DFT results

When NaAlGe in P4/nmm is calculated with PBEsol, the density of states within about 0.2 eV of the Fermi level is 0.149 states/eV per atom.

When lanthanum monotelluride in Fm-3m (lattice fixed to that of YTe) is calculated with WC, the density of states within about 0.2 eV of the Fermi level is 0.567 states/eV per atom and the mean Fermi velocity is 7.620 10⁵ m/s.

We ran PBEsol on PtCu3 in Pm-3m and found that its density of states within about 0.2 eV of the Fermi level is 0.449 states/eV per atom, its shear modulus (Hill average) is 64.74 GPa, its Young's modulus (Hill average) is 175.1 GPa, its elastic constant C11 is 243.9 GPa, its elastic constant C12 is 174.1 GPa and its elastic constant C44 is 97.80 GPa.

When KLaCrO3 in Imm2 (lattice fixed to that of KYCrO3) is calculated with PBE, the density of states within about 0.2 eV of the Fermi level is 0.393 states/eV per atom, the spin polarisation near the Fermi level is 69.36 % and the largest spin moment on one atom is 2.844 μB.

We ran r2SCAN on Hf2Sn2PI in P4mm (remark: doubtful) and found that its density of states within about 0.2 eV of the Fermi level is 0.220 states/eV per atom.

We ran rSCAN on LaRe3Si2 in P6/mmm (biaxially strained by +1% in the (0001) plane) (remark: doubtful: the k-mesh, or the interpolation on it, may be too coarse) and found that its density of states within about 0.2 eV of the Fermi level is 0.754 states/eV per atom.

When Ag5AuSn2 in Pm is calculated with PBE, the density of states within about 0.2 eV of the Fermi level is 0.263 states/eV per atom.

We ran LDA on TiW2HfSi4 in Pmm2 (biaxially strained by -1.2% in the (001) plane) and found that its density of states within about 0.2 eV of the Fermi level is 0.445 states/eV per atom, its energy relative to the unstrained cell is 4.712 meV/atom and its mean in-plane stress, positive in tension is -3.836 GPa.

We ran r²SCAN+D3(BJ)-ATM on Nb4TiCN4 in R3m (P = 5 GPa) and found that its density of states within about 0.2 eV of the Fermi level is 0.413 states/eV per atom.

We ran revTPSS on V6OsGe in Pm-3 and found that its density of states within about 0.2 eV of the Fermi level is 0.852 states/eV per atom.

We ran r²SCAN+D3(BJ) on VSnS2Se2 in P3m1 (-1.6% biaxial strain in the (0001) plane) and found that its density of states within about 0.2 eV of the Fermi level is 0.307 states/eV per atom, its spin polarisation near the Fermi level is 75.01 %, its largest spin moment on one atom is 1.360 μB, its energy relative to the unstrained cell is 5.407 meV/atom and its mean in-plane stress, positive in tension is -2.445 GPa.

We ran LDA on rocksalt zirconium nitride in Fm-3m ((110) in-plane biaxial strain of +4.5%, no out-of-plane cell relaxation) and found that its density of states within about 0.2 eV of the Fermi level is 0.354 states/eV per atom and its mean Fermi velocity is 9.482 10⁵ m/s.

We ran PBEsol on HfTiC in R3m (+1% biaxial strain in the (10-10) plane) and found that its density of states within about 0.2 eV of the Fermi level is 0.594 states/eV per atom, its mean Fermi velocity is 3.171 10⁵ m/s, its energy relative to the unstrained cell is 2.202 meV/atom and its mean in-plane stress, positive in tension is 2.842 GPa.

When SrCaRu2O6 in I-42m ((100) in-plane biaxial strain of +3%, no out-of-plane cell relaxation) is calculated with PBE, the density of states within about 0.2 eV of the Fermi level is 0.404 states/eV per atom, the spin polarisation near the Fermi level is -61.21 %, the largest spin moment on one atom is 1.422 μB, the energy relative to the unstrained cell is 23.45 meV/atom and the mean in-plane stress, positive in tension is 10.11 GPa.

We ran r2SCAN on Sc3In2Ga3 in P-6m2 and found that its density of states within about 0.2 eV of the Fermi level is 0.683 states/eV per atom.

We ran LDA (VWN) on Ta3W2Ru5 in P2/m (at 16 GPa) and found that its density of states within about 0.2 eV of the Fermi level is 0.606 states/eV per atom.